| Crystal | Symmetry | Case | Functional | Remark | Result |
|---|---|---|---|---|---|
| w-Al0.67Sc0.33N(0001) capacitor (Al(111) electrodes, shorted, V = 0) | - | 8 cation planes thick, ordered alloy with zigzag chains of the rarer cation, fcc Al strained to fit the film, abrupt single-domain model, with 1/3 O added for each outermost cation at its top interface, polarized away from the top interface, at the interface that the polarization points away from | r2SCAN+rVV10 | not checked against measurements; an electrode reconstructed | areal density of contacts from the film's O to the electrode's Al 10.9 per nm²; shortest length of contacts from the film's O to the electrode's Al 1.81 Å; mean length of contacts from the film's O to the electrode's Al 1.82 Å; areal density of contacts from the film's N to the electrode's Al 7.2 per nm²; shortest length of contacts from the film's N to the electrode's Al 1.85 Å; mean length of contacts from the film's N to the electrode's Al 1.85 Å |
| ordered Ge0.25Si0.75 | P-4m2, #115 | Mn_Ge, alloy with an ordered atomic arrangement | DFT (r2SCAN) | may be far off, from a poor partition | Bader charge of the Mn atom (defect charge +1) 0.39 e; Bader charge of the Mn atom (defect charge 0) 0.44 e; Bader charge of the Mn atom (defect charge -1) 0.49 e |
| NiCl2(s) | R-3m | etch reaction NiCl2(s) + Htfac(g) → NiCl(tfac)(g) + HCl(g) (tfac = trifluoroacetylacetonate) | rev-vdW-DF2//r2SCAN+rVV10 | only r2SCAN+rVV10 has a lab check's verdict | overall reaction energy per atom removed 1.95 eV |
| clean GaN(10-10), with one Sc atom in the nearest like top site that isn't bonded to the site | - | reaction NH3(g) → NH2* + H* (dissociative adsorption; NH2 goes to the Ga atom and H to the N atom) at two bonded surface atoms (bare Ga and bare N), 1.32 nm² cell | transition-state theory on rev-vdW-DF2//r2SCAN+rVV10 | r2SCAN+rVV10 missed its lab check on barriers; the adsorbed state is at another site | log10 of the rate constant of crossing the barrier in s⁻¹ (from the adsorbed state, 700 °C) 9.1; log10 of the rate constant of crossing the barrier in s⁻¹ (from the adsorbed state, 900 °C) 9.9; log10 of the rate constant of crossing the barrier in s⁻¹ (from the adsorbed state, 1100 °C) 10.4 |
| free pair of neutral silicon and platinum atoms | - | lowest state identified, negative values mean the platinum end is negative | scalar-relativistic r2SCAN | - | dipole moment (0.6 Å apart) 0.80 D; dipole moment (0.7 Å apart) 1.72 D; dipole moment (0.8 Å apart) 2.11 D; dipole moment (0.9 Å apart) 3.68 D; dipole moment (1 Å apart) -0.50 D; dipole moment (1.1 Å apart) -0.62 D |
| amorphous Al2O3 with a surface OH density of 7.2 nm⁻² | - | surface Al atom (bonded to 5 O, and to Br of the adsorbate; 2.0 Å below the adsorbate-free surface's top heavy atom) beside intact adsorbed HfBr4, at a coverage of 0.90/nm² | PBEsol ΔSCF on r2SCAN+rVV10 geometries | its lab check passed, but had no case like this; one small patch, and a learned potential made the glass; the surface is metastable, as it has a lower form; its calibration, in a metal, may not carry over; a bond of the surface opens | core-level Al 2p3/2 binding energy (from the vacuum level of the adsorbate-free surface, calibrated to one measured line) 79.40 eV |
| hafnon (HfSiO4) | - | (V_Hf + V_O) complex, charge -3, spin 1/2, about Cs symmetry, nucleus: O with 1 Si at 1.63 Å and 2 Hf at 2.12 to 2.29 Å, 3.31 Å from the atom with the most spin, mean of 2 alike | hybrid DFT (HSE06) | the sign means little, as η is near 1 | quadrupole coupling eQVzz/h of ¹⁷O 3.03 MHz; field-gradient asymmetry η 1 |
| gas-phase DEA reaction e⁻ + OsH → Os + H⁻ | - | - | B2GP-PLYP-D3(BJ)//ωB97X-D3(BJ) | not checked against measurements | thermochemical threshold energy at 0 K 2.00 eV |
| reaction H2O2 + Si(OH)2(GeH3)2 → Si(OH)2(OOH)(GeH3) + GeH4 in aqueous solution | - | 1 molar in pure water, molecules treated as undissociated, explicit solvent omitted | r2SCAN-D4/SMD//B3LYP-D4 | checked against only a few measurements | Gibbs energy of reaction at 25 °C -87.8 kJ/mol |
| bcc Mo(110) / Y-terminated C15 Al2Y(111) junction | - | written bottom/top, 23:6 surface unit cells matched, mismatch strain up to 1.5%, each crystal twisted by 9° from the previous one (close-packed rows) | RPBE | the same calculation in r2SCAN missed its lab check; an idealized interface | work of adhesion (between the lower Mo and the upper Al2Y) 2.36 J/m² |
| fluorine incorporated in place of oxygen in an amorphous oxide of In, Ga and Zn in the atomic ratio 1:1:2 | - | fourfold-coordinated O site, originally 1.92 Å from Ga, 1.94 and 2.03 Å from two Zn, 2.20 Å from In, Fermi level at the bottom of the conduction band, ½F2 and ½O2 as references | DFT (r2SCAN) | a learned potential made the glass; not checked against measurements; one site in one model; in a larger cell the conduction band may take its electrons; the ion has left its site, so it's more like an interstitial near a neutral vacancy; includes a lasting rearrangement of the glass | formation energy (charge -1) 0.80 eV |
| amorphous silicon nitride with 20 at.% incorporated H (SiN:H, simulated as Si44N62H26) | - | reaction Si-N + CH3OH → Si-OCH3 + H-N of one molecule with one Si-N bond, for one representative 1.76 Å Si–N bond, attacked Si coordinated by 4 N, leaving N by 3 Si, at 120° and 122° to the breaking bond | PBE0-D3(BJ) on r2SCAN+rVV10 geometries | not checked against measurements; the glass is a bond-switching model; other bonds change too; includes a lasting rearrangement of the glass | energy of the molecule beside the bond before it reacts (relative to the free gas and the empty glass) 0.53 eV |
| bare Ru(0001) | - | inhibitor layer of butyltrihydroxysilane (bound by Si(nBu)(OH)3 → SiC4H11O3* + ½ H2), 1.57 nm² cell | RPBE//r2SCAN+rVV10 | r2SCAN+rVV10 missed its lab check on layers' densities and losses | saturation coverage (until sites run out or further molecules gain over 1.3 eV less than the first) 4.4 molecules per nm² |
| H interstitial in low-density amorphous InGaZnO4 (5.53 g/cm³) | - | 168-atom model no. 1, EF = E_CBM, chemical potential from ½H2 | hybrid DFT (HSE06) | a learned potential made the glass; not checked against measurements | formation energy at the most stable site (charge +1) -0.84 eV; formation energy at the most stable site (charge -1, counting only the hydride at -1) 0.71 eV |
| beta-Si3N4 | - | (C_N + P_Si) complex, charge -1, spin 1/2, on the N site with 3 Si at a mean 1.74 Å, about Cs symmetry, nucleus: Si with 4 N at 1.68 to 1.74 Å, 3.0 Å from the atom with the most spin, mean of 2 alike | PBEsol on HSE06 geometries | this charge is never the stable one | net spin on the atom (in its Voronoi cell) 0.046 electrons |
| wurtzite-type AlN with lithium substituted on 4.17% and vanadium on 4.17% of the cation sites | - | relaxed lattice parameters and positions (zero stress), one Al44Li2V2N48 SQS, no configurational averaging | DFT-LDA | not checked against measurements | lattice constant a 3.099 Å; lattice constant c 4.936 Å |
| added Ir atom in a-SiO2 | - | q = +2, EF = Eg/2 above the VBM, average of the lowest-energy sites of all cells | HSE06 on r2SCAN geometries | not checked against measurements; a learned potential made the glass | solution energy (against a free Ir atom) 0.35 eV |
| tetragonal (P42/nmc) ZrO2 with Ce on 12.5% of the cation sites, with the dopants filling adjacent cation planes in turn, normal to the polar phase's c axis | - | stress-free, Zr28Ce4O64 cell | r2SCAN+rVV10 | - | density 6.240 g/cm³; effective polar phonon frequency 213 cm-1 |
| 4H-SiC | - | (N_i + N_i) complex, 4H polytype, charge -1, spin 1/2, about C1 symmetry, nucleus: N with 1 C at 1.40 Å and 2 Si at 1.68 to 1.76 Å, part of the defect, 2.17 Å from the atom with the most spin | r2SCAN on HSE06 geometries | this charge is never the stable one | quadrupole coupling eQVzz/h of ¹⁴N 2.34 MHz; net spin on the atom (in its Voronoi cell) 0.075 electrons |
| bixbyite In2O3 | Ia-3 | N on O's site next to W on In's site, charge +2, on the In site with 6 O at 2.13 to 2.23 Å | DFT (r2SCAN) | - | Bader charge of O (one atom 2.1 Å from the defect's centre) -1.22 e; Bader charge of O (one atom 2.3 Å from the defect's centre, the lower in value of 2 sorts there) -1.28 e; Bader charge of O (one atom 2.3 Å from the defect's centre, the higher in value of 2 sorts there) -1.21 e; Bader charge of O (one atom 2.4 Å from the defect's centre) -1.21 e; Bader charge of In (one atom 2.8 Å from the defect's centre) 1.92 e; Bader charge of In (mean over 2 atoms 3.0 Å from the defect's centre) 1.92 e |
| hydroxylated (0001) surface of wurtzite ZnO with 5.6 bridging OH groups per nm² | - | surface Zn atom (bonded to 5 O; 1.0 Å below the adsorbate-free surface's top heavy atom; one of 2 alike) beside the adsorbed product of the step OH* + aniline → NHPh* + H2O, at a coverage of 0.92/nm² | r2SCAN+rVV10 | the slab has an unscreened polarization field; the product may have lower forms | shortest bond length Zn-O 2.07 Å; longest bond length Zn-O 2.20 Å |
| the reaction cod* → cyclo[CH2CH2CHCHCH2CHCHCH]* + H* on Al-terminated θ-CuAl2(001) | - | cod: 1,5-cyclooctadiene | harmonic transition-state theory on optB88-vdW//rev-vdW-DF2 | the same calculation in rev-vdW-DF2 missed its lab check on barriers | log10 of the forward rate constant in s⁻¹ (200 °C) 1.8; log10 of the forward rate constant in s⁻¹ (300 °C) 3.6; log10 of the forward rate constant in s⁻¹ (400 °C) 4.9; log10 of the backward rate constant in s⁻¹ (300 °C, per site at unit coverages) 4.1; log10 of the reaction probability per collision from the gas (300 °C) -2.4 |
| tetragonal rutile SnO2 | - | In_Sn, in the q = -1 charge state | DFT (r2SCAN) | - | on-site force constant of In (softest direction) 13.0 eV/Å²; on-site force constant of In (intermediate direction) 19.0 eV/Å²; on-site force constant of In (stiffest direction) 24.9 eV/Å² |
| the gas-phase dissociation SiFBr2I → SiBr2I + F | - | - | r2SCAN-D4//ωB97X-D3(BJ) | not checked against measurements | bond dissociation energy at 0 K 6.14 eV |
| [Cu(C2H8N2)(H2O)3]²⁺ + C2H8N2 ⇌ [Cu(C2H8N2)2(H2O)2]²⁺ + H2O in water | - | ligand, in any protonation state: ethylenediamine | r2SCAN-D4/SMD//B3LYP-D4 with no outer waters | the same calculation in ωB97M-V/SMD missed its lab check; the method's mean absolute error on like measurements is 8.8 log units | log10 of the binding constant at 25 °C 15.5 |
| parallel bilayer of H-MoTe2 with its upper layer shifted 1/6 of the cell's long diagonal from AbA AbA stacking | - | under a vertical pressure of 0.5 GPa, sites lettered from the bottom, anions in capitals, AbA BcB is at 1/3 | r2SCAN+rVV10 | not checked against measurements | energy (enthalpy) relative to AbA BcB stacking 66.49 meV per unit cell; interlayer spacing between the facing atomic planes 3.884 Å; electrostatic potential step (vacuum above minus below) -10.4 mV |
| the gas-phase dissociative electron attachment e⁻ + CF3SF5 → SF4CF3 + F⁻ | - | parent molecule: trifluoromethylsulfur pentafluoride | B2GP-PLYP-D3(BJ)//ωB97X-D3(BJ) | not checked against measurements | thermochemical threshold energy at 0 K 0.87 eV |
| complex of an O vacancy with extra H and F near the SiO2/InGaZnO4 interface (both amorphous, model 2) | - | 1.2 Å from interface 1 on the amorphous InGaZnO4 side | DFT (r2SCAN) | one site in one model; the defect moves or rebonds away from this site; a nearby site is lower; a lower structure may be missing; not checked against measurements | binding energy (positive if bound) relative to a free H atom and a free F atom (charge +2 before and after) 8.06 eV; binding energy (positive if bound) relative to a free H atom and a free F atom (Fermi level at the VBM of amorphous InGaZnO4) 8.06 eV; binding energy (positive if bound) relative to a free H atom and a free F atom (Fermi level at mid-gap of amorphous InGaZnO4) 8.06 eV; binding energy (positive if bound) relative to a free H atom and a free F atom (Fermi level at the CBM of amorphous InGaZnO4) 8.06 eV |
| Ge | Fd-3m, #227 | periodically ordered alloy containing 1 Pb_Ge per 16 Ge lattice sites, neutral Ge15Pb supercell, space group F-43m, uniaxial tension along [111], all other stress components relaxed | DFT (PBEsol) | - | true tensile stress (at 15% tensile strain) 11.1 GPa; true tensile stress (at 16.2% tensile strain) 11.2 GPa; true tensile stress (at 17.5% tensile strain) 11.1 GPa; true tensile stress (at 20% tensile strain) 11.0 GPa; true tensile stress (at 22.5% tensile strain) 10.2 GPa |
| Gd-substituted GaN in the zinc blende structure, with a Gd cation site fraction of 4.17% | - | relaxed lattice parameters and positions (zero stress), one Ga46Gd2N48 SQS, no configurational averaging | r2SCAN+rVV10 | - | volume per cation site 23.14 Å³ |
| Si–N bond rupture upon HF attack on the silicon nitride model compound Si(NH2)2F-NH2 in aqueous media | - | 3 additional explicit water molecules, 1 M etchant, associative mechanism | ωB97M-V/C-PCM//B3LYP-D4 | this method missed its lab check | Gibbs energy of the reactant complex relative to the separated reactants (25 °C) 22.4 kJ/mol; Gibbs energy of the first transition state relative to the separated reactants (Si-F forms, 25 °C) 30.6 kJ/mol; Gibbs energy of the first intermediate relative to the separated reactants (adduct, 25 °C) -40.1 kJ/mol; Gibbs energy of the second intermediate relative to the separated reactants (adduct, 25 °C) -40.7 kJ/mol; Gibbs energy of the second transition state relative to the separated reactants (Si-N breaks, 25 °C) -19.1 kJ/mol; Gibbs energy of the product complex relative to the separated reactants (25 °C) -123.6 kJ/mol |
| gas-phase electron-impact dissociative ionization e + RuFCl → RuCl⁺ + F + 2e | - | - | ωB97M-V//ωB97X-D3(BJ) | not checked against measurements | thermochemical threshold energy at 0 K 13.02 eV |